Simulation summary

[DFT-r2SCAN] CaCu2Ge2Y (space group P-3m1), neutral missing Cu atom, 24-atom supercell, referenced to the pure elements: formation energy = 0.97 eV
[r²SCAN+D3(BJ)-ATM] As6BiK3Se12 (space group P-3), neutral missing Se atom (4-fold site), 44-atom supercell, referenced to the pure elements (remark: doubtful: it includes the strain energy of another functional's geometry): formation energy = 1.37 eV
[DFT-PBEsol] Se2TeZn3 (space group P3m1), neutral Se-on-Te antisite defect, 24-atom supercell, referenced to the pure elements: formation energy = -0.62 eV
[MACE-MPA-0 (machine-learned potential)] AlGa4InSb6 (space group Pm), neutral Sb-on-Ga antisite defect (site 2 of 4), 24-atom supercell, referenced to the pure elements: formation energy = 1.00 eV
[DFT-r2SCAN] Zr5NbC6 (space group C2/m), neutral C vacancy (site 2 of 2), 36-atom cell, from the pure elements: formation energy = 1.26 eV
[DFT-PBEsol] CoAlSi (space group F-43m), neutral Al-on-Si antisite, 24-atom cell, from the pure elements: formation energy = 0.57 eV
[PET-OMat-S (machine-learned potential)] Ge3Si5Ti7W (space group Pm), neutral missing Si atom (site 2 of 5), 32-atom supercell, referenced to the pure elements: formation energy = 1.90 eV
[GAM] ordered Ta0.75Nb0.25P (space group Pmm2), neutral missing P atom (site 2 of 4), 32-atom supercell, referenced to the pure elements (remark: doubtful: it includes the strain energy of another functional's geometry): formation energy = 4.09 eV